Calculated properties

Q: What does DFT-r2SCAN give for ScMgAu2 in Fm-3m?
A: The compression modulus is 106 GPa.